Calculated properties

* rhombohedral Fe<sub>6</sub>ZnInN<sub>2</sub> [R-3m]: DFT-r2SCAN G-modulus 70.9 GPa, elastic modulus (E) 185 GPa, transverse contraction ratio 0.31, crystal density 7.76 g/cm3, hydrostatic bulk modulus 158 GPa, universal anisotropy index A^U 0.12
* hexagonal Zr<sub>2</sub>Nb<sub>3</sub>Ru [P6<sub>3</sub>/mmc]: DFT-r2SCAN G-modulus 56.8 GPa, elastic modulus (E) 153 GPa, transverse contraction ratio 0.34, crystal density 8.07 g/cm3, hydrostatic bulk modulus 163 GPa, universal anisotropy index A^U 0.10
* hexagonal TmAuIn [P-62m]: DFT-r2SCAN CIE L* 80, redness (a*) -3, yellowness (b*) 10, chroma C* 10
* monoclinic Na<sub>4</sub>CuAuAs<sub>2</sub> [C2/m]: DFT-HSE06 calculated lowest direct bandgap 1.09 eV, calculated E<sub>g</sub> (with SOC) 0.97 eV, calculated lowest direct bandgap including spin-orbit interaction 1.04 eV
* TaW8 [I4/mmm]: DFT-r2SCAN (remark: metallic, and in good metals electrons carry most of the heat) B/G ratio 2.06, v<sub>l</sub> 5.16 km s⁻¹, shear sound velocity 2.80 km s⁻¹, average sound velocity 3.13 km s⁻¹, Debye characteristic temperature 369 K, κ<sub>min</sub> 0.94 W/mK
* triclinic C<sub>18</sub>H<sub>20</sub>Au<sub>2</sub>N<sub>8</sub> [P-1]: r2SCAN+rVV10 energy above the ground-state hull 196 meV/atom, crystal binding energy relative to isolated atoms 4.83 eV/atom, crystal density 2.63 g/cm3, formation enthalpy with spin-orbit coupling -0.010 eV/atom
* Sr3Ca2Ag4 [C2/m]: DFT-r2SCAN stiffness coefficient c<sub>46</sub> -1.3 GPa
* ZnH2P2O7 [C2/c]: DFT-r2SCAN number of 3d electrons per zinc atom in filled states 10, mean energy of the filled zinc 3d states measured from the valence band edge -3.14 eV, number of 1s electrons per hydrogen atom in filled states 0.4, mean energy of the filled hydrogen 1s states measured from the valence band edge -7.22 eV, number of 3p electrons per phosphorus atom in filled states 1.1, mean energy of the filled phosphorus 3p states measured from the valence band edge -5.19 eV
* Eu2InSbO7 [Imma]: DFT-r2SCAN depth of the other spin channel's band edge below the valence band maximum 0.20 eV, opposite-spin CBM relative to the overall CBM 2.69 eV
* hexagonal Y<sub>3</sub>Mg<sub>3</sub>Pd<sub>2</sub>Cu [P-62m]: DFT-r2SCAN wavelength at the reflectance minimum 410 nm, R at the reflectance dip 47 %
* monoclinic C<sub>8</sub>H<sub>12</sub>BrN<sub>3</sub>O<sub>3</sub>S [P2<sub>1</sub>]: r2SCAN+rVV10 stiffness coefficient c<sub>46</sub> -1.0 GPa
* monoclinic Rb<sub>3</sub>KIn<sub>2</sub>I<sub>6</sub> [C2/m]: r2SCAN+rVV10 mean atomic volume 45 Å3/atom